According to HISS, substitutional Sn on an Ga site with added H near the amorphous Al$_2$O$_3$/amorphous InGa$_3$Zn$_2$O$_8$ interface (in the amorphous InGa$_3$Zn$_2$O$_8$, 6.3 Å away from interface 1) (remark: one site in one model; a metastable level in HSE06; the same calculation in HSE06 missed its lab check) has a thermodynamic transition level ε(+1/0) relative to the valence band maximum of amorphous InGa$_3$Zn$_2$O$_8$ of 2.70 eV.

At the HISS level, N replacing O near the interface of an amorphous HfO$_2$ layer on amorphous InGa$_3$Zn$_2$O$_8$ (in the amorphous InGa$_3$Zn$_2$O$_8$, 6.4 Å away from interface 1) (remark: one site in one model; the same calculation in HSE06 missed its lab check) shows a thermodynamic transition level ε(+1/0) relative to the valence band maximum of amorphous InGa$_3$Zn$_2$O$_8$ of 2.01 eV and a thermodynamic transition level ε(0/-1) relative to the valence band maximum of amorphous InGa$_3$Zn$_2$O$_8$ of 2.32 eV.